DFT results

Within HSE06, Al on Ga's site near the interface of amorphous Al2O3 on β-Ga2O3(-201) (7.0 Å into the β-Ga2O3 from interface 1) (remark: one site in one model; shallow levels aren't counted) is found to have a stable charge across the gap of β-Ga2O3 of 0.00 e.